## Cu3AsTe4(1 1 0) slab [Pmn21], film thickness 10.9 Å
HSE06 results
average DOS within approximately ±0.2 eV of the Fermi level: 0.423 states/eV per atom

## Mg4FeRh5(1 0 1) slab [P4/mmm], film thickness 9.0 Å
PBEsol results
E_surf: 2.11 J/m2

## LaNiO2 [P4/mmm]
optB86b-vdW+SOC results
average DOS within approximately ±0.4 eV of the Fermi level: 0.317 states/eV per atom
maximum local spin moment: 0.129 μB
magnitude of the largest atomic orbital magnetic moment: 0.021 μB

## HfTiSi, slab cut parallel to the (101) plane, roughly 10 angstroms thick, using the ordered phase's crystallographic axes
PBEsol results
vacuum work function: 3.18 eV